First-principles data

## clean (100) surface of TiN, reaction MoCp2H2 → MoH2(C5H5)* + C5H5* (MoCp2H2 = bis(cyclopentadienyl)dihydridomolybdenum) at a full inhibitor layer of acetylacetone (enol) (bound by Hacac → C5H7O2* + ½ H2; 3.4 per nm²), lateral cell area 1.78 nm², under 10 Pa of gas
transition-state theory on optB88-vdW//r2SCAN+rVV10 results
remark: not checked against measurements; a structure isn't fully relaxed; from a constrained structure, not a true saddle; with estimated vibrations
Arrhenius activation energy of the surface reaction starting from the adsorbed state at 250 °C: 5.27 eV
log10(k/s⁻¹) from the adsorbed state at 250 °C: -38.4
log10 γ (γ = reaction probability per collision) at 250 °C: -49.7

## clean Ge(100)-p(2×2) with buckled dimers, reaction GeCl4 → GeCl3* + Cl*, lateral cell area 1.28 nm², under 10 Pa of gas
transition-state theory on r2SCAN+rVV10 results
remark: this method missed its lab check on sticking probabilities; a lower path may exist
Arrhenius activation energy of the surface reaction starting from the adsorbed state at 250 °C: 0.20 eV
log10 of the forward prefactor in s⁻¹ at 250 °C, with the adsorbed state as the initial state: 12.2
log10(k/s⁻¹) from the adsorbed state at 250 °C: 10.2
log10 of the reverse rate constant in s⁻¹ at 250 °C: -9.4
log10 γ (γ = reaction probability per collision) at 250 °C: -2.1

## bare Ru(0001), reaction [C5H7O2]* + MoCl5 → Cl* + [C5H7O2]MoCl4* at a full inhibitor layer of acetylacetone (enol) (bound by Hacac → C5H7O2* + ½ H2; 2.5 per nm²), 1.57 nm² cell, gas at 10 Pa
transition-state theory on optB88-vdW//r2SCAN+rVV10 results
remark: not checked against measurements; from a constrained structure, not a true saddle; the adsorbed precursor is ionized, so this holds only at about one per cell; the top may be a constrained point on the way into the layer; with estimated vibrations
Arrhenius activation energy of the surface reaction starting from the adsorbed state at 400 °C: 0.60 eV
log10(k/s⁻¹) from the adsorbed state at 400 °C: 7.7
log10 of the site-normalised forward rate (s⁻¹) at 400 °C, reverse step neglected: 4.1

## OH-terminated amorphous SiO2 (4.1 OH nm⁻²), reaction O-H* + Hf(NMe2)4 → O-Hf(NMe2)3* + HNMe2 (Hf(NMe2)4 = tetrakis(dimethylamido)hafnium) at a full inhibitor layer of (3-aminopropyl)triethoxysilane (bound by APTES + H* → SiC7H18NO2* + C2H6O; 1.4 per nm²), lateral cell area 1.45 nm², under 10 Pa of gas
transition-state theory on r2SCAN+rVV10 results
remark: not checked against measurements; from a constrained structure, not a true saddle; one patch of a glass that a learned potential made; the slab has a lower form; with estimated vibrations
Arrhenius activation energy of the surface reaction starting from the adsorbed state at 250 °C: 0.30 eV
log10 of the forward prefactor in s⁻¹ at 250 °C, with the adsorbed state as the initial state: 12.6
log10(k/s⁻¹) from the adsorbed state at 250 °C: 9.7
log10 of the reverse rate constant in s⁻¹ at 250 °C: 9.0
log10 γ (γ = reaction probability per collision) at 250 °C: -3.3

## OH-terminated amorphous Al2O3 (7.2 OH nm⁻²), reaction O-H* + AlMe2(OiPr) → O-AlMe(OiPr)* + CH4 (AlMe2(OiPr) = isopropoxodimethylaluminium) at a full inhibitor layer of aniline (bound by aniline + OH* → C6H6N* + H2O; 4.5 per nm²), lateral cell area 1.11 nm², under 10 Pa of gas
transition-state theory on r2SCAN+rVV10 results
remark: not checked against measurements; one patch of a glass that a learned potential made; the slab has a lower form; with estimated vibrations
Arrhenius activation energy of the surface reaction starting from the adsorbed state at 250 °C: 1.13 eV
log10 of the forward prefactor in s⁻¹ at 250 °C, with the adsorbed state as the initial state: 8.4
log10(k/s⁻¹) from the adsorbed state at 250 °C: -2.5
log10 γ (γ = reaction probability per collision) at 250 °C: -16.1

## OH-terminated amorphous HfO2 (6.7 OH nm⁻²), reaction PH3 → PH2* + H* (with the H going to the surface's O), lateral cell area 1.19 nm², under 10 Pa of gas
transition-state theory on rev-vdW-DF2//r2SCAN+rVV10 results
remark: this method missed its lab check on sticking probabilities; one patch of a glass that a learned potential made; other bonds change too
Arrhenius activation energy of the surface reaction starting from the adsorbed state at 250 °C: 0.78 eV
log10(k/s⁻¹) from the adsorbed state at 250 °C: 4.0
log10 of the reverse rate constant in s⁻¹ at 250 °C: 11.7
log10 of the site-normalised forward rate (s⁻¹) at 250 °C, reverse step neglected: -2.6

## amorphous Si3N4 with 4.3 NH2 and 4.3 NH per nm², reaction N-H* + Ru(EtCp)2 → N-Ru(EtCp)* + EtCpH (Ru(EtCp)2 = bis(ethylcyclopentadienyl)ruthenium) at a full inhibitor layer of CF3COOH (bound by CF3COOH + NH2* → C2O2F3* + NH3; 3.4 per nm²), less one molecule per cell,, 1.16 nm² cell, gas at 10 Pa
transition-state theory on HSE06-D3(BJ)//r2SCAN+rVV10 results
remark: not checked against measurements; its edge-sharing tetrahedra may be unusually reactive; one patch of a glass that a learned potential made; the slab has a lower form; with estimated vibrations
Arrhenius activation energy of the surface reaction starting from the adsorbed state at 250 °C: 3.16 eV
log10(k/s⁻¹) from the adsorbed state at 250 °C: -17.5
log10 of the reverse rate constant in s⁻¹ at 250 °C: 7.4
Arrhenius activation energy of the gaseous product's desorption step, 250 °C: 0.71 eV
log10 k_des (k_des in s⁻¹) for the gaseous product at 250 °C: 11.5
log10 γ (γ = reaction probability per collision) at 250 °C: -29.0

## bare (111) face of platinum, reaction MoCl5 → MoCl4* + Cl* at a full inhibitor layer of ethanol (bound by EtOH → C2H5O* + ½ H2; 4.2 per nm²), less one molecule per cell,, lateral cell area 1.67 nm², under 10 Pa of gas
transition-state theory on r2SCAN+rVV10 results
remark: not checked against measurements; from a constrained structure, not a true saddle; the inhibitors move aside, over an unknown barrier; with estimated vibrations
Arrhenius activation energy of the surface reaction starting from the adsorbed state at 400 °C: 0.44 eV
log10 of the forward prefactor in s⁻¹ at 400 °C, with the adsorbed state as the initial state: 13.2
log10(k/s⁻¹) from the adsorbed state at 400 °C: 9.9
log10 of the reverse rate constant in s⁻¹ at 400 °C: 10.3
log10 of the site-normalised forward rate (s⁻¹) at 400 °C, reverse step neglected: 4.1

## bare (111) face of copper, reaction [C6H5S]* + HfCp(NMe2)3 → NMe2* + [C6H5S]Hf(C5H5)(NMe2)2 (HfCp(NMe2)3 = (cyclopentadienyl)tris(dimethylamido)hafnium) at a full inhibitor layer of benzenethiol (bound by PhSH → C6H5S* + ½ H2; 5.4 per nm²), less one molecule per cell,, lateral cell area 1.48 nm², under 10 Pa of gas
transition-state theory on r2SCAN+rVV10 results
remark: not checked against measurements; a higher saddle may lie on the way; a surface atom is drawn up, over an unknown barrier; an inhibitor lifts off the surface, over an unknown barrier; from a constrained structure, not a true saddle; with estimated vibrations
Arrhenius activation energy of the surface reaction starting from the adsorbed state at 250 °C: 2.14 eV
log10 of the forward prefactor in s⁻¹ at 250 °C, with the adsorbed state as the initial state: 12.7
log10(k/s⁻¹) from the adsorbed state at 250 °C: -7.9
log10 of the reverse rate constant in s⁻¹ at 250 °C: 12.7
log10 γ (γ = reaction probability per collision) at 250 °C: -28.5

## bare W(110), reaction Hf(NMe2)4 → C8H23HfN4* + H* (by C-H scission; Hf(NMe2)4 = tetrakis(dimethylamido)hafnium) at a full inhibitor layer of butanoic acid (bound by nPrCOOH → C4H7O* + O* + ½ H2; 4.0 per nm²), 1.48 nm² cell, gas at 10 Pa
transition-state theory on r2SCAN+rVV10 results
remark: not checked against measurements; an unconfirmed saddle; with estimated vibrations
Arrhenius activation energy of the surface reaction starting from the adsorbed state at 250 °C: 0.67 eV
log10 of the forward prefactor in s⁻¹ at 250 °C, with the adsorbed state as the initial state: 8.5
log10(k/s⁻¹) from the adsorbed state at 250 °C: 2.1
log10 γ (γ = reaction probability per collision) at 250 °C: -8.7

## Cu2O(100) with 5.6 bridging OH per 100 Å² (model for the native oxide on copper), reaction O-H* + HfCp(NMe2)3 → O-Hf(C5H5)(NMe2)2* + HNMe2 (HfCp(NMe2)3 = (cyclopentadienyl)tris(dimethylamido)hafnium), lateral cell area 1.43 nm², under 10 Pa of gas
transition-state theory on r2SCAN+rVV10 results
remark: this method missed its lab check on sticking probabilities
Arrhenius activation energy of the surface reaction starting from the adsorbed state at 250 °C: 0.10 eV
log10 of the forward prefactor in s⁻¹ at 250 °C, with the adsorbed state as the initial state: 11.6
log10(k/s⁻¹) from the adsorbed state at 250 °C: 10.6
log10 of the reverse rate constant in s⁻¹ at 250 °C: 6.3
log10 γ (γ = reaction probability per collision) at 250 °C: 0.0

## bare (110) face of molybdenum, reaction TaCl5 → TaCl4* + Cl* at a full inhibitor layer of (dimethylamino)trimethylsilane (bound by SiMe3(NMe2) → SiC5H14N* + ½ H2; 2.0 per nm²), lateral cell area 1.54 nm², under 10 Pa of gas
transition-state theory on r2SCAN+rVV10 results
remark: not checked against measurements; from a constrained structure, not a true saddle; the inhibitors move aside, over an unknown barrier; the top may be a constrained point on the way into the layer; with estimated vibrations
Arrhenius activation energy of the surface reaction starting from the adsorbed state at 400 °C: 0.26 eV
log10 of the forward prefactor in s⁻¹ at 400 °C, with the adsorbed state as the initial state: 13.6
log10(k/s⁻¹) from the adsorbed state at 400 °C: 11.6
log10 of the reverse rate constant in s⁻¹ at 400 °C: -11.8
log10 γ (γ = reaction probability per collision) at 400 °C: 0.0

## m-ZrO2(-111) hydroxylated with 4.5 bridging OH nm⁻², reaction O-H* + Ru(EtCp)2 → O-Ru(EtCp)* + EtCpH (Ru(EtCp)2 = bis(ethylcyclopentadienyl)ruthenium) at a full inhibitor layer of aniline (bound by aniline + OH* → C6H6N* + H2O; 2.3 per nm²), less one molecule per cell,, lateral cell area 1.33 nm², under 10 Pa of gas
transition-state theory on optB88-vdW//r2SCAN+rVV10 results
remark: not checked against measurements; an unconfirmed saddle; with estimated vibrations
Arrhenius activation energy of the surface reaction starting from the adsorbed state at 250 °C: 2.22 eV
log10(k/s⁻¹) from the adsorbed state at 250 °C: -8.9
log10 of the reverse rate constant in s⁻¹ at 250 °C: 8.0
log10 γ (γ = reaction probability per collision) at 250 °C: -14.2

## Si0.5Ge0.5(100)(2×1) at 1 ML Cl coverage (one Cl on each dimer atom), reaction Cl* + AsH3 → AsH2* + HCl, lateral cell area 1.22 nm², under 10 Pa of gas
transition-state theory on HSE06-D3(BJ)//r2SCAN+rVV10 results
remark: r2SCAN+rVV10 missed its lab check on sticking probabilities; one random arrangement of the alloy
Arrhenius activation energy of the surface reaction starting from the adsorbed state at 250 °C: 0.85 eV
log10(k/s⁻¹) from the adsorbed state at 250 °C: 2.7
log10 of the reverse rate constant in s⁻¹ at 250 °C: 7.9
log10 γ (γ = reaction probability per collision) at 250 °C: -10.2

## Si(110), with one H on each top Si atom, reaction Si-H* + SiMe3(NMe2) → Si-SiMe3* + HNMe2 (SiMe3(NMe2) = (dimethylamino)trimethylsilane), 1.25 nm² cell, gas at 10 Pa
transition-state theory on rev-vdW-DF2//r2SCAN+rVV10 results
remark: this method missed its lab check on sticking probabilities; a higher saddle may lie on the way; the saddle covers only part of the step
Arrhenius activation energy of the surface reaction starting from the adsorbed state at 250 °C: 1.72 eV
log10(k/s⁻¹) from the adsorbed state at 250 °C: -6.5
log10 of the reverse rate constant in s⁻¹ at 250 °C: -1.3
log10 γ (γ = reaction probability per collision) at 250 °C: -20.1